Task: estimate the rVV10 result for cubic caesium lead chloride.
Answer: E_form -1.70 eV/atom

Task: estimate the revPBE result for spinel Sn3N4 (space group Fd-3m).
Answer: E_form 0.40 eV/atom

Task: estimate the r²SCAN-L result for hexagonal Ge3Zr5 (space group P6_3/mcm, no. 193).
Answer: E_form -0.80 eV/atom

Task: estimate the r²SCAN+rVV10 result for SrFe12O19 (space group P63/mmc).
Answer: E_form -1.83 eV/atom

Task: estimate the optB86b-vdW result for NaYTe4O10 (space group P42/nbc).
Answer: E_form -1.68 eV/atom

Q: What does vdW-DF3-opt2 give for cementite (triiron carbide) (space group Pnma, no. 62)?
A: The E_form is 0.00 eV/atom.
When it is measured, the formation enthalpy is 25.1 kJ/mol (α-cementite).

Task: estimate the PBE result for lithium calcium aluminium fluoride (LiCAF).
Answer: E_form -3.57 eV/atom

Q: What does BLYP give for hexagonal Ga3Ge2Nd3O10S3 (space group P-62c, no. 190)?
A: The E_form is -2.15 eV/atom.

Q: What does LAK give for tetragonal AgLaSb2 (space group P4/nmm, no. 129)?
A: The E_form is -0.74 eV/atom.

Q: What does HSE06+D3 give for NaCl-type rubidium iodide?
A: The E_form is -1.69 eV/atom.
When it is measured, the formation enthalpy is -1.71 eV/atom (298 K).

Task: estimate the LDA result for orthorhombic titanium(III) oxide chloride (TiOCl) (space group Pmmn, no. 59).
Answer: E_form -2.65 eV/atom
Measurements on it find a formation enthalpy of -761.5 kJ/mol (FeOCl type, 298 K).

Task: estimate the MS2 result for otavite (cadmium(II) carbonate) (space group R-3c, no. 167).
Answer: E_form -1.34 eV/atom
As measured, it has a formation enthalpy of -750.6 kJ/mol (otavite, 298 K).